1. La3YAs4 (space group Cmmm, #65): r2SCAN+rVV10 plasma frequency ω_p 0.61 eV, r.m.s. Fermi speed 3.16 ×10⁵ m/s, ρ_0 × λ 459 ×10⁻¹⁶ Ω m², lowest plasma frequency ω_p 0.58 eV, ω_p,max 0.66 eV, ρλ product along the best axis 390 ×10⁻¹⁶ Ω m²
2. La3PdAg (space group P-1, #2): DFT-r2SCAN plasma frequency ω_p 2.27 eV, r.m.s. Fermi speed 2.62 ×10⁵ m/s, ρ_0 × λ 26.6 ×10⁻¹⁶ Ω m², lowest plasma frequency ω_p 2.03 eV, ω_p,max 2.43 eV, ρλ product along the best axis 23.4 ×10⁻¹⁶ Ω m²
3. Ti2WAu (space group P4/mmm, #123): DFT-r2SCAN plasma frequency ω_p 4.45 eV, r.m.s. Fermi speed 3.91 ×10⁵ m/s, ρ_0 × λ 10.3 ×10⁻¹⁶ Ω m², lowest plasma frequency ω_p 3.90 eV, ω_p,max 4.70 eV, ρλ product along the best axis 9.54 ×10⁻¹⁶ Ω m²
4. W2RhB2 (space group P4/mbm, #127): DFT-r2SCAN plasma frequency ω_p 3.60 eV, r.m.s. Fermi speed 4.15 ×10⁵ m/s, ρ_0 × λ 16.4 ×10⁻¹⁶ Ω m², lowest plasma frequency ω_p 3.28 eV, ω_p,max 3.74 eV, ρλ product along the best axis 15.4 ×10⁻¹⁶ Ω m²
5. MgAg12Al3 (space group P4/mmm, #123): DFT-r2SCAN plasma frequency ω_p 7.60 eV, r.m.s. Fermi speed 11.4 ×10⁵ m/s, ρ_0 × λ 10.1 ×10⁻¹⁶ Ω m², lowest plasma frequency ω_p 7.36 eV, ω_p,max 7.72 eV, ρλ product along the best axis 9.68 ×10⁻¹⁶ Ω m²
6. IrIn3 (space group P4_2/mnm, #136): DFT-r2SCAN plasma frequency ω_p 2.12 eV, r.m.s. Fermi speed 4.46 ×10⁵ m/s, ρ_0 × λ 51.2 ×10⁻¹⁶ Ω m², lowest plasma frequency ω_p 2.03 eV, ω_p,max 2.27 eV, ρλ product along the best axis 43.1 ×10⁻¹⁶ Ω m²
7. BaPdSb (space group P-6m2, #187): r2SCAN+rVV10 plasma frequency ω_p 4.21 eV, r.m.s. Fermi speed 6.10 ×10⁵ m/s, ρ_0 × λ 18.8 ×10⁻¹⁶ Ω m², lowest plasma frequency ω_p 1.50 eV, ω_p,max 5.04 eV, ρλ product along the best axis 13.7 ×10⁻¹⁶ Ω m²
8. La2Co2In (space group Cmmm, #65): DFT-r2SCAN plasma frequency ω_p 2.79 eV, r.m.s. Fermi speed 4.01 ×10⁵ m/s, ρ_0 × λ 27.1 ×10⁻¹⁶ Ω m², lowest plasma frequency ω_p 1.81 eV, ω_p,max 3.34 eV, ρλ product along the best axis 19.4 ×10⁻¹⁶ Ω m²